Computed values

SiGe2C in P3m1
functional: r²SCAN+rVV10
mass per unit volume: 4.330 g/cm^3
mean nearest-neighbour distance: 2.141 Å
cell parameter a: 3.708 Å
cell length c: 11.94 Å
average nearest-neighbor distance at the 4-coordinate Si site: 2.319 Å

Mo2IrAg2Pt3 in Pmm2
functional: DFT-LDA
mean density of states in a window of roughly ±0.2 eV centred on E_F: 0.957 states/eV per atom